Calculated properties

At the PBEsol level, a neutral Al vacancy (site 2 of 2) in Ti2NbRu6Al3 [C2/m] (24-atom cell) shows a density of states within about 0.4 eV of the Fermi level of 0.797 states/eV per atom.